At the PBEsol on HSE06 geometries level, the Ta interstitial in silicon-I (charge +2, spin 3/2, about Td symmetry, nucleus: Si with 4 Si at 2.34 to 2.36 Å, 4.83 Å from the atom with the most spin, mean of 4 alike) (remark: sensitive to the k-mesh; rough, as it's sensitive to the k-mesh; the isotropic part lacks core polarization) shows an isotropic ²⁹Si hyperfine coupling a of -4.39 MHz and an axial ²⁹Si hyperfine coupling b (A∥ = a + 2b) of -0.88 MHz.